Mg2CdTe3 (Cc) | r²SCAN | bulk elastic modulus 38 GPa
Ba3Cl2In2O5 (#139) | r²SCAN | bulk elastic modulus 73 GPa
Ca2OTe (#129) | r2SCAN+rVV10 | bulk elastic modulus 59 GPa
NTi4Zr (#15) | r²SCAN | bulk elastic modulus 135 GPa